Calculated properties

When Ag3TlZrS4 [P-43m, no. 215] is calculated with DFT (PBEsol), the lowest optical phonon at the zone centre (negative if imaginary) is 43.19 cm⁻¹, the mean electronic relative permittivity is 6.196, the long-wavelength refractive index (mean over directions) is 2.489 and the birefringence (extraordinary less ordinary index) is 0.000.
When CoRhAl [F-43m, no. 216] is calculated with PET-OMat-S (machine-learned potential) (remark: without LO-TO splitting), the top optical phonon is 283 cm-1.
We ran SG4 on Al2Ir [I4_1/amd, no. 141] (on the lattice of Al2Cu) and found that its density of states within about 0.2 eV of the Fermi level is 0.385 states/eV per atom.
When KRuO3 [P2_1/c, no. 14] is calculated with hybrid DFT (HSE06), the net moment is 0.20 μB/atom.
When TiV3Si2C6 [P3m1, no. 156] is calculated with hybrid DFT (HSE06), the calculated band gap is 0.00 eV.
We ran rev-vdW-DF2 on GeIBr2 [C2/m, no. 12] (at 1 GPa) and found that its mean electron mass is 0.77 m_e.
We ran hybrid DFT (HSE06) on CrWO4 [P-1, no. 2] and found that its calculated band gap is 1.12 eV.
We ran r2SCANh on Ge2SeTe [Cm] and found that its calculated band gap is 1.07 eV.
We ran DFT (r2SCAN) on TiV3Sn2Ge2 [P3m1] (remark: doubtful) and found that its volume is 18.1 Å³/atom.
We ran DFT (PBEsol) on RuNi3Cu3Al [R3m, no. 160] and found that its density of states within about 0.2 eV of the Fermi level is 0.921 states/eV per atom.
We ran DFT (PBEsol) on Pt3Ge [P6_3/mmc, no. 194] and found that its energy of formation is -0.14 eV/atom.
We ran mBEEF on Ba2Rh2Zn [R-3m, no. 166] and found that its density of states within about 0.2 eV of the Fermi level is 0.611 states/eV per atom.
When TaNbC2 [P-6m2, no. 187] is calculated with optB88-vdW (remark: doubtful), the mean Fermi velocity is 4.420 10⁵ m/s.
When FePd4Pt4 [C2/m] is calculated with PBEsol+DMFT, the largest lasting moment of a d shell in the paramagnet is 2.928 μB and the largest instantaneous moment of a d shell is 3.058 μB.
When ZrSnPtSe3Te3 [Cm, no. 8] (+0.8% biaxial strain in the (100) plane) is calculated with rVV10, the density of states within about 0.4 eV of the Fermi level is 0.309 states/eV per atom, the energy relative to the unstrained cell is 0.972 meV/atom and the mean in-plane stress, positive in tension is 0.733 GPa.
When MgBeMn2Te4 [Cm, no. 8] (+1.5% uniaxial strain along [010]) is calculated with DFT (PBEsol), the lattice constant a is 7.262 Å, the lattice constant b is 4.344 Å, the lattice constant c is 14.58 Å, the density is 4.796 g/cm³, the mean distance to the nearest neighbour is 2.587 Å and the shortest distance from Mg to its first shell of neighbours is 2.723 Å.